Computed values

1. SbAsTe₄ (P2₁, monoclinic): r2SCAN+rVV10 density 6.08 g/cm³, energy above competing phases 47 meV/atom, cohesive energy 2.65 eV/atom, states at Fermi level 0.10 per eV per atom